At the r2SCAN+rVV10 level, C4H14F6N2O6P2U2 (P2_1/c, No. 14) shows an average Bader volume of N of 10.6 Å^3, an average Bader volume of H of 5.0 Å^3, an average Bader volume of U of 15.9 Å^3, an average Bader volume of C of 7.9 Å^3, an average Bader volume of P of 3.6 Å^3 and an average Bader volume of O of 15.9 Å^3.

At the r2SCAN+rVV10 level, Sr3Sb2O (Cmcm, No. 63) shows an average Bader volume of Sr of 20.1 Å^3, an average Bader volume of Sb of 48.3 Å^3 and an average Bader volume of O of 18.5 Å^3.

According to r2SCAN+rVV10, Ta3In2Te6 (R32, No. 155) has an average Bader volume of In of 29.7 Å^3, an average Bader volume of Ta of 16.5 Å^3 and an average Bader volume of Te of 33.1 Å^3.

At the DFT (r2SCAN) level, ReRaO4 (I4_1/a, No. 88) shows an average Bader volume of Ra of 27.7 Å^3, an average Bader volume of Re of 13.5 Å^3 and an average Bader volume of O of 16.9 Å^3.

At the DFT (r2SCAN) level, Ag2La2O2TeSe (P4mm, No. 99) shows an average Bader volume of Ag of 19.7 Å^3, an average Bader volume of La of 20.1 Å^3, an average Bader volume of O of 13.6 Å^3, an average Bader volume of Te of 34.9 Å^3 and an average Bader volume of Se of 28.2 Å^3.

According to DFT (r2SCAN), SnTi3 (I4/mmm, No. 139) has an average Bader volume of Ti of 14.8 Å^3 and an average Bader volume of Sn of 28.2 Å^3.

According to DFT (r2SCAN), MgCu2In2 (P-3m1) has an average Bader volume of Mg of 6.5 Å^3, an average Bader volume of Cu of 18.8 Å^3 and an average Bader volume of In of 23.6 Å^3.

At the DFT (r2SCAN) level, BiRuAs (P2_1/c, No. 14) shows an average Bader volume of Ru of 17.9 Å^3, an average Bader volume of Bi of 25.6 Å^3 and an average Bader volume of As of 20.2 Å^3.

At the r2SCAN+rVV10 level, SnLa4As2Se (P2/m, No. 10) shows an average Bader volume of La of 23.8 Å^3, an average Bader volume of Sn of 42.2 Å^3, an average Bader volume of As of 36.0 Å^3 and an average Bader volume of Se of 35.5 Å^3.

At the DFT (r2SCAN) level, AgTeO3 (P2_1/c, No. 14) shows an average Bader volume of Ag of 20.9 Å^3, an average Bader volume of Te of 13.5 Å^3 and an average Bader volume of O of 13.7 Å^3.

According to DFT (r2SCAN), Ru6NbSc5 (Immm, No. 71) has an average Bader volume of Sc of 9.9 Å^3, an average Bader volume of Nb of 13.6 Å^3 and an average Bader volume of Ru of 21.8 Å^3.

According to DFT (r2SCAN), RuAsSe (P2_1/c, No. 14) has an average Bader volume of Ru of 15.5 Å^3, an average Bader volume of As of 18.2 Å^3 and an average Bader volume of Se of 19.4 Å^3.